1. diamond cubic Si (Fd-3m), Au on Si's site next to Bi on Si's site, net spin 3 μB at charge +1 and 2 μB at charge 0, in a metastable form at charge 0: r²SCAN (remark: the spin is unsure) ΔQ in the one-dimensional configuration coordinate diagram (+1/0) 2.22 amu^½ Å, largest atom displacement on changing charge state, +1/0 0.11 Å
2. cubic yttrium sesquioxide (Ia$\bar{3}$), complex formed by a missing oxygen atom and silicon incorporated on the yttrium sublattice (V$_{O}$–Si$_{Y}$), charge +3, C1 symmetry, local vibrational mode: the 3rd highest of 4, mainly a stretch of O-Si: PBEsol at r2SCAN's lattice (remark: its lab check passed, but had no case like this) harmonic wavenumber ν̃ 732 cm^-1
3. amorphous In-Ga-Zn oxide (In:Ga:Zn = 4:1:1), O atom (bonded to 2 In and 1 Ga; 3.29 Å from the defect) at an O vacancy (charge 0; the missing O was bonded to 3 In; nearest metals In at 1.5 Å, In at 2.3 Å, In at 2.8 Å, In at 3.8 Å and In at 3.9 Å): r²SCAN (remark: not checked against measurements; a learned potential made the glass; includes a lasting rearrangement of the glass; with the core hole its sign may differ) initial-state ΔBE(O 1s) vs. the O mean in the defect-free film 0.58 eV, O 1s binding energy shift in the initial-state approximation, relative to the same atom without the defect 0.23 eV
4. fourth transition state in the aqueous oxidation of the Cd-S bond of Cd(OH)(H2O)2-SH (a cluster model of CdS) by Br2, 3 further explicit waters, etchant at 1 mol/L, multistep oxidation; at this point: Cd-O forms and Cd-S breaks: ωB97M-V/SMD//B3LYP-D4 Wiberg bond order between the central Cd and the leaving S 0.06, IAO partial charge of the central Cd 1.50 e, intrinsic atomic orbital (IAO) charge of the departing sulfur -0.58 e, Wiberg bond order (WBO) of the forming cadmium–oxygen bond 0.07